We ran DFT (r2SCAN) on triclinic Cs₂Li₂SiO₄ in P1̄, no. 2 and found that its field gradient Vzz (Si) is -1.83 ×10²¹ V/m² and its field gradient's asymmetry (Si) is 0.93.